Simulation summary

formula; system; theory; remark; electronic energy of the reactant complex relative to the isolated reactants [kJ mol⁻¹]; ΔE‡_el (separated reactants → TS1, Si-F bond formation) [kJ mol⁻¹]; ΔE_el(separated reactants → intermediate adduct) [kJ mol⁻¹]; relative electronic energy of transition state 2 (Si-O scission and H transfer, separated reactants as zero) [kJ mol⁻¹]; E_el(product complex) − E_el(separated reactants) [kJ mol⁻¹]
aqueous cleavage of the Si-O bond of Si(OH)3-OGe(OH)3 (a cluster model of SiGe's oxide) by two HF; associative route in 1 M pre-associated etchant with 3 extra explicit solvent waters; ωB97M-V/SMD//B3LYP-D4; this method missed its lab check; -57.7; -31.1; -51.7; -38.2; -73.4